DFT results

Crystal & Symmetry & Functional & Volume [Å^3/atom] \\
\hline
monoclinic Al1 As2 In2 P1 & Cm & DFT-LDA & 25 \\
cubic Se3 Te1 Zn4 & P$\bar{4}$3m & MACE-MPA-0 (machine-learned potential) & 25 \\